Calculated properties

atomic Cl adsorbed on Si-terminated CoSi2(111) precovered with 1.3 iPr-amd per nm², 1.49 nm² cell, iPr-amd: N,N'-diisopropylacetamidinate by optB88-vdW//rev-vdW-DF2 (remark: the same calculation in rev-vdW-DF2 missed its lab check on clean surfaces; the clean surface's cell may differ in width) => change in adsorption energy from the clean surface (positive if weaker) -0.25 eV
SiH3CH3 adsorbed on an IrSi(011) slab (axes b < a < c), Si-terminated and precovered with 7.6 Si per nm², slab cell with a surface area of 1.57 nm² by r2SCAN+rVV10//rev-vdW-DF2 (remark: the same calculation in rev-vdW-DF2 missed its lab check on clean surfaces; it may split as it lands) => change in adsorption energy from the clean surface (positive if weaker) 0.09 eV
Mo((CH3)3CN)2Cl2 adsorbed on Mo(110) precovered with 3.4 C2H5 per nm², slab cell with a surface area of 1.75 nm² by optB88-vdW//rev-vdW-DF2 (remark: the same calculation in rev-vdW-DF2 missed its lab check on clean surfaces; it may split as it lands; an adsorbed state may be short-lived) => change in adsorption energy from the clean surface (positive if weaker) 1.28 eV
I atom on ethylbenzene-precovered Ru(0001), 1.3 PhEt per nm², 1.59 nm² cell, PhEt: ethylbenzene by RPBE//rev-vdW-DF2 (remark: the same calculation in rev-vdW-DF2 missed its lab check on clean surfaces; the clean surface's cell may differ in width) => change in adsorption energy from the clean surface (positive if weaker) 0.18 eV
O adsorbed as a single atom on Rh(211) carrying 1.7 C5H4CH3 fragments/nm², slab cell with a surface area of 1.78 nm² by RPBE//rev-vdW-DF2 (remark: the same calculation in rev-vdW-DF2 missed its lab check on clean surfaces; the layer has a lower arrangement that the search missed; the clean surface's cell may differ in width) => change in adsorption energy from the clean surface (positive if weaker) 0.06 eV
MoF5 adsorbed on the Si-terminated Mo3Si(110) surface pre-covered by 5.2 I nm⁻², slab cell with a surface area of 1.35 nm² by r2SCAN+rVV10//rev-vdW-DF2 (remark: the same calculation in rev-vdW-DF2 missed its lab check on clean surfaces; an adsorbed state may be short-lived) => change in adsorption energy from the clean surface (positive if weaker) 0.60 eV
Ir(C2H4)2(O2C5H7) adsorbed on CO-precovered Ir(111) at 5.6 CO nm⁻², 1.61 nm² cell, acac: acetylacetonate by rev-vdW-DF2 (remark: this method missed its lab check on clean surfaces; it may split as it lands; it binds differently on the clean surface) => change in adsorption energy from the clean surface (positive if weaker) 0.87 eV
atomic H adsorbed on Al-terminated θ-CuAl2(001) precovered with 2.2 hfac per nm², 1.83 nm² cell, hfac: hexafluoroacetylacetonate by r2SCAN+rVV10//rev-vdW-DF2 (remark: the same calculation in rev-vdW-DF2 missed its lab check on clean surfaces; the layer rearranges into a lower form than its reference; the search may have missed a lower arrangement of the layer; the clean surface's cell may differ in width) => change in adsorption energy from the clean surface (positive if weaker) -0.27 eV
SiHI2 adsorbed on Si-terminated TaSi2(10-12) precovered with 7.9 CH3 per nm², 1.53 nm² cell by rev-vdW-DF2 (remark: this method missed its lab check on clean surfaces; the surface itself rearranges; an adsorbed state may be short-lived; the layer has a lower arrangement that the search missed) => change in adsorption energy from the clean surface (positive if weaker) 0.52 eV
Si2H6 adsorbed on Ni/Si-terminated NiSi(111) precovered with 2.6 PF3 per nm², 1.16 nm² cell by RPBE//rev-vdW-DF2 (remark: the same calculation in rev-vdW-DF2 missed its lab check on clean surfaces; an adsorbed state may be short-lived; it binds differently on the clean surface) => change in adsorption energy from the clean surface (positive if weaker) -0.03 eV
Si3H8 adsorbed on Si-terminated RhSi(011) (MnP type, axes b < a < c) carrying 8.8 preadsorbed Cl per nm², slab cell with a surface area of 1.58 nm² by rev-vdW-DF2 (remark: this method missed its lab check on clean surfaces; an adsorbed state may be short-lived; it may split as it lands) => change in adsorption energy from the clean surface (positive if weaker) 0.42 eV
CoCl2* on Al/Co-terminated CoAl(110) precovered with 6.6 H*/nm², slab cell with a surface area of 0.91 nm² by optB88-vdW//rev-vdW-DF2 (remark: the same calculation in rev-vdW-DF2 missed its lab check on clean surfaces; it may split as it lands) => change in adsorption energy from the clean surface (positive if weaker) 0.25 eV